Simulation summary

DD-PBE0 run on Al6GaPAs6 [R3m, rhombohedral], neutral As antisite on the Al site (site 3 of 6), 42-atom cell finished: calculated HOMO-LUMO energy gap ΔEHL = 0.817 eV
rVV10 run on TiSnPt2S8 [P2/m], neutral S-on-Pt antisite (site 2 of 2), 24-atom cell finished: calculated HOMO-LUMO energy gap ΔEHL = 0.000 eV
PBE0-1/3 run on Zr2Br3Cl3 [P-62m, hexagonal], Cl-site F, 1 in 9 finished: calculated HOMO-LUMO energy gap ΔEHL = 2.387 eV
B3LYP run on CdAg2SiSe4 [I-42m, tetragonal], Cd-site Sb, 1 in 4 finished: calculated HOMO-LUMO energy gap ΔEHL = 0.000 eV
DFT-HSE06 run on copper metasilicate [Pmma, orthorhombic] (remark: not the ground state) finished: calculated HOMO-LUMO energy gap ΔEHL = 3.801 eV, max. atomic spin moment ms = 0.777 Bohr magnetons
DFT-HSE06 run on chalcopyrite cadmium tin phosphide, Cd-site Ni, 10% Ni finished: calculated HOMO-LUMO energy gap ΔEHL = 0.477 eV
DFT-HSE06 run on Pd3LaS4 [Pm-3n, cubic], S-site Cl, 1 in 16 finished: calculated HOMO-LUMO energy gap ΔEHL = 0.000 eV
TM run on hafnium trisulfide [P21/m, monoclinic], Hf-site Pd, 1 in 8 finished: calculated HOMO-LUMO energy gap ΔEHL = 0.549 eV
DFT-HSE06 run on ZnMgO2 [P4/nmm, tetragonal], Zn-site Cu, 1 in 8 finished: calculated HOMO-LUMO energy gap ΔEHL = 3.164 eV, M_tot per cell = 1 Bohr magnetons, max. atomic spin moment ms = 0.734 Bohr magnetons
PBEsol0 run on AlGa6CN6 [C2, monoclinic], middle pair finished: calculated HOMO-LUMO energy gap ΔEHL = 0.000 eV
M11 run on Pb2MgS2Se [I4/mmm, tetragonal], neutral native Pb interstitial, 30-atom cell finished: calculated HOMO-LUMO energy gap ΔEHL = 4.653 eV
DFT-HSE06 run on SrYBS4 [P21/m], neutral S-on-B antisite, 28-atom cell finished: calculated HOMO-LUMO energy gap ΔEHL = 1.195 eV, M_tot per cell = 1 Bohr magnetons, max. atomic spin moment ms = 0.227 Bohr magnetons